Within r2SCAN, the In impurity in the bcc-Mo Σ3(110) twist GB (lowest-energy site, one solute atom per 0.84 nm²) is found to have a r_min(In–Mo) measured from the solute of 2.74 angstrom, a Bader charge of solute In of -0.10 e and a V_Voronoi of the In solute of 16.8 Å³.